{"formula": "Cu4Sb4Se3STe4", "sg": "Pm", "xc": "PBEsol+D3(BJ)", "remark": "doubtful: it includes the strain energy of another functional's geometry", "energy relative to the composition-weighted average of CuSbSeTe and CuSbSTe in their R-3m forms [meV per atom]": 0.777}